surface of dried amorphous SiO2, with exposed Si atoms under strain and 1.4 free OH per square nanometre, N atom (in C9H17N2Zr; bonded to 2 C and Zr; N-C 1.44 to 1.45 Å, N-Zr 2.05 Å) of reacted ZrCp(NMe2)3 (split into C9H17N2Zr (on O) and C2H6N (on Si)), 0.69 nm⁻² coverage
functional: HSE06 ΔSCF on r²SCAN+rVV10 geometries
remark: not checked against measurements; one small patch, and a learned potential made the glass; the surface is metastable, as it has a lower form; other products may be lower
core-level N 1s binding-energy shift (relative to N bonded to 2 C and Zr in gaseous ZrCp(NMe2)3): 0.31 eV